With MACE-MPA-0+D3(BJ) (machine-learned potential), we obtain for SrAl2Te2Se2 (Pnc2, orthorhombic) a ΔHf of -1.03 eV atom⁻¹.